DFT results

Compound  Symmetry  Method  Lowest optical phonon at Γ (negative if imaginary) by r2SCAN [cm⁻¹]  Highest phonon at Γ without the LO shift by r2SCAN [cm⁻¹]  Lowest phonon among the waves that double the cell (negative if imaginary) by r2SCAN [cm⁻¹]  Most imaginary phonon (negative, or 0 if there is none) by r2SCAN [cm⁻¹]  Top of the phonon spectrum by r2SCAN [cm⁻¹]  Mean phonon frequency by r2SCAN [cm⁻¹]
CsRbGa2TaO5(AsO4)  P21, #4  r²SCAN, harmonic  52  963  12  0  963  344
inverse perovskite barium lithium fluoride  -  r²SCAN, harmonic  138  379  72  0  501  245